DFT results

Compound & Space group & Functional & Volume [Å³ per atom] \\
\hline
SrCo2As2 & I4/mmm & SevenNet-l3i5 (machine-learned potential) & 18 \\